With DFT (PBE), we obtain for SrHgPBr (Pmm2) (remark: without LO-TO splitting) a highest-frequency Γ mode without LO–TO splitting of 330 cm^-1.